Computed values

[rev-vdW-DF2] NbBr5* on NbSi2(10-12) (Si-terminated) with 6.5 Br per nm² pre-adsorbed, slab area 1.53 × 10⁻¹⁴ cm² per cell (remark: the surface itself rearranges): r_max(Nb–Br), adsorbate-internal bonds = 2.50 Å